Calculations on RuO4 adsorbed on SiOCH model surface of methylated a-SiO2 (2.8 Si-CH3/nm², 1.4 OH/nm²) (supercell area 1.45 nm², p_gas = 10 Pa) with transition-state theory on rev-vdW-DF2//r²SCAN+rVV10 (remark: not checked against measurements; a lower, reacted state exists; one patch of a glass that a learned potential made; the slab may have a lower form) yield a log10 θ_mol,eq (fractional, non-reactive) at 250 °C of -7.7.